DFT results

decomposition of SiCl3CH2CHCH2* into SiCl2CH2CHCH2* and Cl* over Ni/Si-terminated NiSi(010) (lattice constants ordered b < a < c)
functional: harmonic transition-state theory on RPBE//rev-vdW-DF2
remark: the saddle is mainly another motion than the bond's breaking
log10(kf/s⁻¹) at 200 °C: 4.1
log10(kf/s⁻¹) at 300 °C: 5.5
log10(kf/s⁻¹) at 400 °C: 6.5
log10 of the reverse rate constant in s⁻¹ at 300 °C, per site at unit coverages: -0.8
log10 of the fraction of gas-phase collisions with the surface that lead to reaction at 300 °C: -8.2

reaction Hf(N(CH3)2)3(NH2)(Cp)* → Hf(N(CH3)2)3(Cp)* + NH2* on Hf/N-terminated HfN(100)
functional: harmonic transition-state theory on RPBE//rev-vdW-DF2
remark: only an estimate, as no saddle converged
log10(kf/s⁻¹) at 200 °C: 4.1
log10(kf/s⁻¹) at 300 °C: 5.6
log10(kf/s⁻¹) at 400 °C: 6.7
log10 of the reverse rate constant in s⁻¹ at 300 °C, per site at unit coverages: 9.6

cleavage of AlCl3* into AlCl2* and Cl* on the (110) face of Al/Ni-terminated NiAl predosed with 1.2 iPr-amd per square nanometre, 1.64 nm² cell, iPr-amd: N,N'-diisopropylacetamidinate
functional: harmonic transition-state theory on rev-vdW-DF2
remark: this method missed its lab check on clean surfaces' barriers; the barrier may be too high, as the path starts above the reactants' lowest state; may be too fast, as any rise to the separated fragments isn't counted
log10(kf/s⁻¹) at 200 °C: 7.9
log10(kf/s⁻¹) at 300 °C: 8.8
log10(kf/s⁻¹) at 400 °C: 9.4
log10 of the reactive sticking coefficient at 300 °C, neglecting site blocking by the layer: 0.0

the reaction WOF4* → WF4* + O* on Si-terminated tetragonal WSi2(112) precovered with 5.6 I per nm², 1.24 nm² cell
functional: harmonic transition-state theory on optB88-vdW//rev-vdW-DF2
remark: the same calculation in rev-vdW-DF2 missed its lab check on clean surfaces' barriers; the surface itself rearranges; the layer has a lower arrangement that the search missed; the layer rearranges into a higher form than its reference, and a lower one may exist; may include a further rebuilding of the surface; DFT didn't follow the whole path; may be too fast, as any rise to the separated fragments isn't counted
log10(kf/s⁻¹) at 200 °C: -14.6
log10(kf/s⁻¹) at 300 °C: -10.0
log10(kf/s⁻¹) at 400 °C: -6.7